| Formula | Symmetry | System | Functional | Ionization energy [eV] |
|---|---|---|---|---|
| In1 N5 Sc3 Y1 | I4mm | (110)-oriented surface, 4.6-Å-thick slab | r2SCAN | 3.35 |